First-principles data

1. Er2AlSi2 (Immm): r2SCAN Er 5d contribution to N(EF) in states per eV per Er atom 0.70, Al 3p contribution to N(EF) in states per eV per Al atom 0.15, Si 3p contribution to N(EF) in states per eV per Si atom 0.20
2. monoclinic intermetallic Ca8Ag2Bi (C2/m): r2SCAN principal EFG component Vzz at the Ag site 3.92 ×10²¹ V/m², quadrupole asymmetry parameter for silver 0.68, principal EFG component Vzz at the Bi site 32.0 ×10²¹ V/m², quadrupole asymmetry parameter for bismuth 0.55, size of the Bi NMR quadrupolar coupling CQ 326 MHz, highest nuclear quadrupole resonance frequency of bismuth 53.0 MHz
3. rhombohedral intermetallic ScCu4Zn2Al (R-3m): r2SCAN minimum copper–aluminum bond distance d_min 2.45 Å, minimum copper–zinc bond distance d_min 2.52 Å, minimum scandium–copper bond distance d_min 2.67 Å
4. cubic intermetallic MgNbIrCu (F-43m): r2SCAN (remark: metallic, and in good metals electrons carry most of the heat) Pugh ratio (K/G) 3.81, vl 4.84 km s⁻¹, transverse sound velocity 2.13 km s⁻¹, mean sound speed 2.41 km s⁻¹, ΘD 289 K, κ_min 0.82 W/m-K
5. NaYSiS4 (P21/m): r2SCAN + SOC valence-band spin splitting Δv 0.00 meV, spin-splitting parameter α of the valence band 0.00 eV Å, conduction-band spin splitting Δc 0.00 meV, coefficient α of the linear-in-k spin splitting in the conduction band 0.00 eV Å
6. monoclinic intermetallic FeCo2Ni3 (P21/m): r2SCAN plasma frequency ωp 6.08 eV, rms electron group velocity at EF 4.16 ×10⁵ m/s, product of electrical resistivity ρ and carrier mean free path λ 8.58 ×10⁻¹⁶ Ω m², smallest principal plasma frequency 5.56 eV, plasma frequency along the direction where it is highest 6.81 eV, ρλ product along the best axis 5.77 ×10⁻¹⁶ Ω m²
7. triclinic C4H11NO6P2 (P-1): r2SCAN+rVV10 minimum hydrogen–oxygen bond distance d_min 1.02 Å, minimum hydrogen–nitrogen bond distance d_min 1.03 Å, minimum carbon–hydrogen bond distance d_min 1.09 Å, minimum carbon–nitrogen bond distance d_min 1.50 Å, minimum phosphorus–oxygen bond distance d_min 1.50 Å
8. Sr2AuN (R-3m): r2SCAN E_f -0.74 eV/atom